Simulation summary

| formula | case | method | remark | result |
|---|---|---|---|---|
| pristine (100) surface of TiN | reaction [CH3O]* + Hf(NMe2)4 → NMe2* + [CH3O]Hf(NMe2)3 (Hf(NMe2)4 = tetrakis(dimethylamido)hafnium) at a full inhibitor layer of trimethoxy(propyl)silane (bound by Si(nPr)(OMe)3 → SiC5H13O2* + CH3O*; 1.7 per nm²), 1.78 nm² cell, gas at 10 Pa | transition-state theory on optB88-vdW//r2SCAN+rVV10 | not checked against measurements; an unconfirmed saddle; other bonds change too; with estimated vibrations | log10 of the reverse rate constant in s⁻¹ (250 °C) 4.2 |
| bare tungsten(110) | reaction HfCl4 → HfCl3* + Cl* at a full inhibitor layer of butylphosphonic acid (bound by BuPO3H2 → PC4H10O3* + ½ H2; 5.4 per nm²), 1.48 nm² cell, gas at 10 Pa | transition-state theory on r2SCAN+rVV10 | not checked against measurements; from a constrained structure, not a true saddle; includes a rearrangement of the surface; the inhibitors move aside, over an unknown barrier; the top may be a constrained point on the way into the layer; with estimated vibrations | log10 of the reverse rate constant in s⁻¹ (250 °C) -1.1 |
| bare ruthenium(0001) | reaction RuCpEt(CO)2 → C9H9O2Ru* + H* (by C-H scission; RuCpEt(CO)2 = dicarbonyl(cyclopentadienyl)(ethyl)ruthenium) at a full inhibitor layer of acetic acid (bound by AcOH → C2H3O2* + ½ H2; 7.6 per nm²), less one molecule per cell,, 1.57 nm² cell, gas at 10 Pa | transition-state theory on rev-vdW-DF2//r2SCAN+rVV10 | not checked against measurements; a product has no bond to the surface, and might desorb; other bonds change too; with estimated vibrations | log10 of the reverse rate constant in s⁻¹ (250 °C) 10.7 |
| a-HfO2 slab with 6.7 surface OH per nm² | reaction Hf(NEtMe)4 → HfC12H32N4(H)* (in which the surface's O-H bond parts, with what it took from the surface in brackets; Hf(NEtMe)4 = tetrakis(ethylmethylamido)hafnium) at a full inhibitor layer of acetic acid (bound by AcOH + OH* → C2H3O2* + H2O; 6.7 per nm²), less one molecule per cell,, 1.19 nm² cell, gas at 10 Pa | transition-state theory on HSE06-D3(BJ)//r2SCAN+rVV10 | not checked against measurements; one patch of a glass that a learned potential made; with estimated vibrations | log10 of the reverse rate constant in s⁻¹ (250 °C) -2.2 |
| bare molybdenum(110) | reaction [CH3O3S]* + MoCl5 → Cl* + [CH3O3S]MoCl4* at a full inhibitor layer of methanesulfonic acid (bound by MeSO3H → CH3SO3* + ½ H2; 5.9 per nm²), less one molecule per cell,, 1.54 nm² cell, gas at 10 Pa | transition-state theory on r2SCAN+rVV10 | not checked against measurements; each molecule is taken to wait as the bound ion; from a constrained structure, not a true saddle; the reference layer relaxed to a lower form; the top may be a constrained point on the way into the layer; with estimated vibrations | log10 of the reverse rate constant in s⁻¹ (400 °C) 6.3 |